r²SCAN+rVV10 predicts that P42/mnm TaO2(100) on Fm-3m K2Te(111) (remark: this method failed a lab check: work of separation) has an interface separation energy of 0.452 J/m^2.